According to r2SCAN+rVV10 + spin-orbit coupling, Zn_Ge in a puckered GeSe single layer without substrate (remark: such values missed their lab check) has a transition level above valence band (0/-1) of 1.60 eV, a transition level below conduction band (0/-1) of -0.03 eV and a transition level relative to the vacuum level (0/-1) of -3.37 eV.

At the DD-r2SCAN level, the Ti_Hf defect in hafnium dioxide (HfO₂) (Pca2₁, no. 29) (overall spin moment 0 μB when the defect charge is 0, 1 μB when it is -1) shows a mass-weighted displacement ΔQ between the charge states (0/-1) of 1.95 amu^½ Å and a largest displacement of an atom between the charge states (0/-1) of 0.17 Å.

According to HSE06 on r2SCAN geometries, an In atom (neighbours O at 2.06, 2.10, 2.11, 2.14 and 2.24 Å; nearest metal Ga at 2.98 Å; 6.04 Å from the defect) at an O vacancy holding one H (charge 0; as H on metal; the missing O was bonded to 2 In, 1 Ga and 1 Zn; nearest metals Ga at 1.9 Å, In at 2.4 Å, Zn at 2.5 Å, In at 2.6 Å and In at 3.6 Å) in a-InGaZnO (In:Ga:Zn = 3:2:1) (remark: not checked against measurements; a learned potential made the glass; it may ionize in a larger cell; this method's Ga and In couplings were 30 to 70% too small in two measured radicals; the isotropic part lacks core polarization; this form is never the stable one in HSE06) has an isotropic ¹¹⁵In hyperfine coupling of 41.9 MHz, a principal ¹¹⁵In hyperfine value (smallest in size) of 41.1 MHz, a principal ¹¹⁵In hyperfine value (middle in size) of 41.1 MHz and a principal ¹¹⁵In hyperfine value (largest in size) of 43.5 MHz.

At the r2SCAN+rVV10 level, a slab model of the orthorhombic Pca21 Hf₀.₅Zr₀.₅O₂ (101) surface (free-standing, 7 cation layers) (P ∥ c, alternating Hf/Zr planes, unpassivated) (remark: not checked against measurements) shows an effective coordination number in cation layer 1 (counted from the polarization's positive face) of 5.2, an effective coordination number in cation layer 2 (counted from the polarization's positive face) of 6.6, an effective coordination number in cation layer 3 (counted from the polarization's positive face) of 6.6, an effective coordination number in cation layer 4 (counted from the polarization's positive face) of 6.5, an effective coordination number in cation layer 5 (counted from the polarization's positive face) of 6.5 and an effective coordination number in cation layer 6 (counted from the polarization's positive face) of 6.1.

At the r2SCAN on r2SCAN+rVV10 geometries level, a C atom (in C4H9S; bonded to 3 H and C) of reacted BuSH (split into C4H9S (on Mo) and H (on Mo)) on Mo(110), with half a layer of O in threefold hollows (2×1) (coverage 0.89 per nm²) (remark: other products may be lower) shows a Bader charge of C (ground state) of 0.03 e.

According to a collision-limit estimate on r2SCAN-D4//PBE0-D3(BJ), the gas-phase reaction ZrEt(NMe2)3 → Zr(NMe2)3 + Et (remark: not checked against measurements) has a log10 of an upper bound on the high-pressure rate constant in s⁻¹ (200 °C) of -9.1, a log10 of an upper bound on the high-pressure rate constant in s⁻¹ (300 °C) of -4.1 and a log10 of an upper bound on the high-pressure rate constant in s⁻¹ (400 °C) of -0.6.

At the LC-ωPBE-D3(BJ)/SMD//B3LYP-D4 with no outer waters level, the reaction [Pd(H₂O)₄]²⁺ + NH₂OH ⇌ [Pd(NH₂OH)(H₂O)₃]²⁺ + H₂O in aqueous solution (ligand, in any protonation state: hydroxylamine) (remark: the same calculation in ωB97M-V/SMD missed its lab check; the method's mean absolute error on like measurements is 8.8 log units) shows a log10 of the binding constant at 25 °C of 12.4.

At the BEEF-vdW on rev-vdW-DF2 geometries level, an ordered monolayer of the thiol C10H5F17S (R-SH → RS* + ½ H2, R = 1H,1H,2H,2H-perfluorodecyl) on clean silver (111) surface (2.32 molecules/nm², 1 per cell) (remark: not checked against measurements; without the metal adatoms that real thiolates bind) shows a reaction energy per molecule (from the uncoated surface and the gas, negative if favourable) of -1.18 eV.

At the r2SCAN on HSE06 geometries level, v_As-v_Ga in zinc-blende gallium(III) arsenide (F4̄3m, no. 216) (charge -1, spin 1/2, about Cs symmetry, nucleus: Ga with 4 As at 2.45 to 2.47 Å, 4.07 Å from the atom with the most spin) (remark: this charge is never the stable one) shows a net spin on the atom (in its Voronoi cell) of 0.021 electrons.

According to r2SCAN meta-GGA, Re migration by the vacancy mechanism in rock-salt TiN (Fm-3m) (path: the lowest for long-range travel, on Ti's site, paired with a vacancy of Ti) (remark: not checked against measurements) has a migration barrier of 4.08 eV.

According to scalar-relativistic LDA, an isolated system of one neutral iron atom and one neutral selenium atom (lowest-energy electronic solution found, classical scattering integral over the repulsive part of the pair potential, energy as ECM) (remark: not checked against measurements) has a momentum-transfer cross section (at 100 eV) of 3.60 Å², a momentum-transfer cross section (at 300 eV) of 2.30 Å², a momentum-transfer cross section (at 1000 eV) of 1.23 Å² and a momentum-transfer cross section (at 3000 eV) of 0.619 Å².

According to HSE06 on r2SCAN geometries, an O atom (bonded to 1 In and 3 Zn at 1.93 to 2.16 Å) in amorphous In-Ga-Zn oxide (In:Ga:Zn = 4:1:1) (defect-free, quenched sample 1) (remark: such values missed their lab check; a learned potential made the glass) has a quadrupole coupling C_Q of ¹⁷O of 2.94 MHz.

At the r2SCAN+rVV10 level, the reaction O-H* + HfCl4 → O-HfCl3* + HCl at a full inhibitor layer of acetylacetone (enol) (bound by Hacac + OH* → C5H7O2* + H2O; 2.8 per nm²), less one molecule per cell, on wz-CoO(0001) with 5.7 bridging OH nm⁻², as a model of the native oxide on cobalt (1.40 nm² periodic slab model) (remark: not checked against measurements; from a constrained structure, not a true saddle; the products lie above the transition state) shows a shift of the transition-state energy by the inhibitor (inhibited less uninhibited surface, each at its best site) of 0.18 eV.

At the r2SCAN+rVV10 level, hydroxylated rutile SnO2(110), with 4.7 terminal OH and 4.7 bridging OH per nm², after replacing 9.3 OH per nm² by F (1.29 nm² cell) (remark: sensitive to the slab's thickness) shows a shift of the vacuum level from the unmodified surface (against the potential deep in the slab) of 2.54 eV.

At the PBE0-D3(BJ)//ωB97X-D3(BJ) level, the gas-phase dissociative electron attachment e⁻ + ZnCl(hmds) → ZnCl⁻ + hmds (hmds: bis(trimethylsilyl)amido) (remark: not checked against measurements) shows a thermochemical threshold energy at 0 K of 1.73 eV.

According to PBEsol on r2SCAN geometries, an interstitial La impurity in hydrogenated silicon carbonitride dielectric (amorphous SiCN:H, [H] = 39 at.%) (charge state q = +3, electron chemical potential at midgap, average over the cells' most stable sites) (remark: not checked against measurements; the glass is a bond-switching model; the glass settled further in some cells) has a solution energy (against bulk La) of 2.08 eV and a solution energy (against a free La atom) of -2.67 eV.

At the binary-encounter-Bethe (BEB) theory on Hartree-Fock orbitals with an ωB97M-V threshold level, gaseous Cu(OH) (name: hydroxocopper) (remark: not checked against measurements; Hartree-Fock's electronic state may differ from DFT's) shows a total electron-impact ionization cross section at 10 eV of 0.0490 Å², a total electron-impact ionization cross section at 12 eV of 0.288 Å², a total electron-impact ionization cross section at 15 eV of 0.776 Å², a total electron-impact ionization cross section at 20 eV of 1.76 Å², a total electron-impact ionization cross section at 30 eV of 3.15 Å² and a total electron-impact ionization cross section at 50 eV of 4.56 Å².

According to HSE06 hybrid DFT, one added water molecule (whole or as two hydroxyls) in amorphous In-Ga-Zn oxide (In:Ga:Zn = 4:2:3) (at a site beside a void where it rests at charge 0 as two hydroxyls, with O bonded to Zn at 2.02 Å, In at 2.18 Å, In at 2.43 Å, and O bonded to Zn at 2.01 Å, Zn at 2.07 Å, In at 2.42 Å, Fermi level at the conduction band minimum, against water vapour) (remark: a learned potential made the glass; not checked against measurements, and a related check on crystals missed; without dispersion; one site in one model) has a formation energy (charge 0) of -0.53 eV.

At the r2SCAN meta-GGA level, an O atom (bonded to 2 In and 2 Zn at 2.00 to 2.26 Å) in a-InGaZnO (In:Ga:Zn = 3:1:2) (defect-free quenched configuration #4) (remark: such values missed their lab check; a learned potential made the glass) shows a quadrupole coupling C_Q of ¹⁷O of 2.47 MHz and a field-gradient asymmetry η of 0.51.

At the harmonic transition-state theory on RPBE//rev-vdW-DF2 level, SiI₄* → SiI₃* + I* on Si-terminated TiSi(210) (b < c < a) (remark: it probably has a faster way to split) shows a log10 of the reaction probability per collision from the gas (300 °C) of 0.0.

At the transition-state theory with Eckart tunneling on PW6B95-D3(BJ)//ωB97X-D3(BJ) level, the gas-phase reaction MoOCl4 + Si(OCH3)(OSiH3)3 → MoO(OSi(OSiH3)3)Cl3 + CH3Cl (second reactant: a molecular model of a methoxy group; surface modeled: silica) (remark: not checked against measurements) shows a log10 of the rate constant in cm³ molecule⁻¹ s⁻¹ (100 °C, high-pressure limit) of -41.1, a log10 of the rate constant in cm³ molecule⁻¹ s⁻¹ (200 °C, high-pressure limit) of -35.9, a log10 of the rate constant in cm³ molecule⁻¹ s⁻¹ (300 °C, high-pressure limit) of -32.5 and a log10 of the rate constant in cm³ molecule⁻¹ s⁻¹ (400 °C, high-pressure limit) of -30.0.

At the ωB97M-V/SMD//B3LYP-D4 with no outer waters level, aqueous-phase [Al(C₂H₃O₂)(H₂O)₅]2+ (octahedral, singlet, ligand bound by 1 carboxyl O; ligand, in any protonation state: acetate) shows a HOMO energy of -10.864 eV, a LUMO energy (may be a diffuse state) of 0.312 eV, a continuum solvation energy of -943.8 kJ/mol and a dipole moment (about the center of mass) of 13.37 D.

At the rev-vdW-DF2//r2SCAN+rVV10 level, the reaction In(OCH3)* + 2 F* → In vacancy + InF2(OCH3)(g) at a top In atom (originally bonded to 3 O and 3 F) on surface-fluorinated bixbyite In₂O₃(111) (F coverage: 3.4 atoms/nm²) (in-plane supercell area: 1.78 nm2) (remark: not checked against measurements) shows a desorption energy of the etch product of 5.80 eV.

According to r2SCAN+rVV10, the ligand transfer Cl* + H(Me2amd) → Me2amd* + HCl (Me2amd = N,N'-dimethylacetamidinate), which hands Me2amd to a top Cu atom (originally bonded to 4 Cl) on (001) facet of CuCl₂ (in-plane supercell area: 1.67 nm2) (remark: not checked against measurements; a lower magnetic state may exist; its electronic state is in doubt) has an adsorption energy before reaction (negative if bound) of -0.67 eV.

According to RPBE, Ga_Ta-v_Ta in theta-tantalum mononitride (P6̄m2, no. 187) (ground-state configuration along the migration path) (remark: a rival form or path lies close; not checked against measurements) has a lowest principal value of the elastic dipole (positive if it expands the crystal) of -18.4 eV, a middle principal value of the elastic dipole (positive if it expands the crystal) of -3.0 eV and a highest principal value of the elastic dipole (positive if it expands the crystal) of 2.7 eV.

At the transition-state theory on r2SCAN+rVV10 level, the reaction Si-C + H2 → Si-H + H-C of one molecule with one Si-C bond in a-SiOCN containing 11 at.% H (Si₄₀O₄₀N₁₈C₁₀H₁₄ cell) (one representative bond, r = 1.84 Å, attacked atom Si (neighbors O ×1, N ×2, C ×1), leaving atom C (neighbors H ×2, Si ×2, angles to the bond 106°/113°/114°)) (remark: not checked against measurements; the glass is a bond-switching model; other bonds change too; no tunnelling or back reaction) shows a log10 of the prefactor in s⁻¹ (including the zero-point term, 900 °C) of 8.7.

At the rev-vdW-DF2 level, CH2OH adsorbed on Rh(111) precovered with 6.0 CO per nm² (1.01 nm² cell) (remark: this method missed its lab check on clean surfaces) shows a formation energy (against CH4(g), H2O(g) and H2(g)) of 0.63 eV and a change in adsorption energy from the clean surface (positive if weaker) of -0.28 eV.

At the PBEsol on HSE06 geometries level, a Si dangling bond (backed by three Si, a centre of the Pb family) (charge +1; 1.2 Å into the Si from the Si/SiO2 interface at the channel's lower face; nearest its centre are Si at 0.0 Å, Si at 2.3 Å and Si at 2.3 Å) in a stack of HfO₂-on-SiO₂ dielectric stack on the (110) surface of silicon (remark: atoms' shifts narrowly missed their lab check; one small model of the interface) shows an initial-state Si 2p binding-energy shift caused by the defect (mean over 2 atoms 3.4 Å from the defect's centre) of 0.46 eV, an initial-state Si 2p binding-energy shift caused by the defect (one atom 3.5 Å from the defect's centre) of 0.34 eV, an initial-state Si 2p binding-energy shift caused by the defect (mean over 3 atoms 3.8 Å from the defect's centre, the lower in value of 2 sorts there) of 0.32 eV, an initial-state Si 2p binding-energy shift caused by the defect (one atom 3.8 Å from the defect's centre, the higher in value of 2 sorts there) of 0.40 eV, an initial-state Si 2p binding-energy shift caused by the defect (mean over 2 atoms 4.0 Å from the defect's centre, the lower in value of 2 sorts there) of 0.28 eV and an initial-state Si 2p binding-energy shift caused by the defect (one atom 4.0 Å from the defect's centre, the higher in value of 2 sorts there) of 0.38 eV.

According to DFT (PBEsol), anatase TiO2 with 2 Pb for Ti and 2 O vacancies in 8 formula units (lowest arrangement found, stress-free, space group P-1, the ideal anatase cell's axes a ≤ b, single domain at 0 K and fixed strain) (remark: the same calculation in r2SCAN+rVV10 missed its lab check; the anatase cell is probably only metastable) has a permittivity between fields of ±1 MV/cm (along c) of 22.3, a polarization induced by 1 MV/cm (along c) of 1.89 μC/cm² and an energy density stored at 1 MV/cm (along c) of 0.95 J/cm³.

According to r2SCAN meta-GGA, wurtzite GaN with Y on 8.33% of the cation sites ((0001) film at -2% biaxial strain, one quasi-random Ga44Y4N48 cell, uniform polarization reversal through the layered hexagonal structure) (remark: not checked against measurements) has a switching barrier of 572.6 meV per formula unit and an energy of the reversed state relative to the start, with the dopants left in place of 0.3 meV per formula unit.

According to r2SCAN with HSE06 band edges, interstitial Cu in α-Ga2O3 (R-3c) (remark: a lower state may be missing; such peaks were too low in GaN) has an emission peak if radiative (hole capture at charge +1) of 1.55 eV.

At the ωB97X-D3(BJ) level, gaseous SiO(OH)2⁻ (doublet, anion of: dihydroxooxosilicon) shows a zero-point energy of 0.836 eV, a lowest harmonic wavenumber of 130 cm-1 and a highest harmonic wavenumber of 3879 cm-1.